First-principles data

[r²SCAN+D4] monoclinic TeS₄O₁₄ in P2₁/c: theoretical density = 3.14 g/cm^3, energy relative to competing phases = -13 meV per atom
[DFT-r2SCAN] Lu₃Sc₂Al₃O₁₂ garnet: theoretical density = 6.47 g/cm^3, energy relative to competing phases = 8 meV per atom, cohesion energy = 6.97 eV atom⁻¹
[r²SCAN+rVV10] Nd2Pd3Sb4 in Pcca: theoretical density = 8.81 g/cm^3, energy relative to competing phases = 2 meV per atom, N(E_F) = 0.44 per eV per atom
[DFT-r2SCAN] trigonal Ag₃Sn₆As in P-3m1: theoretical density = 7.29 g/cm^3, energy relative to competing phases = 146 meV per atom, cohesion energy = 2.97 eV atom⁻¹, N(E_F) = 0.25 per eV per atom